DFT results

Formula	Symmetry	Case	Method	Remark	Result
oxygen at an interstitial site near the junction of monoclinic-phase HfO<sub>2</sub>(001) and amorphous SiO<sub>2</sub>	-	2.2 Å into the monoclinic HfO2 from interface 1, bonded to 2 Hf + 1 O at charge +2, bonded to 2 Hf + 1 Si at charge -2, Fermi level at the VBM of monoclinic HfO2, against O2 molecules	HISS	one site in one model; the defect moves or rebonds away from this site; not checked against measurements	formation energy (charge 0) 1.44 eV
α-Al2O3	R-3c	Ga on Al's site next to a vacancy of O, charge -1, spin 1/2, about C1 symmetry, nucleus: Al with 5 O at 1.79 to 2.09 Å, 2.51 Å from the atom with the most spin	DD-PBE0 on HSE06 geometries	the isotropic part lacks core polarization	isotropic ²⁷Al hyperfine coupling a 295 MHz; axial ²⁷Al hyperfine coupling b (A∥ = a + 2b) 15.8 MHz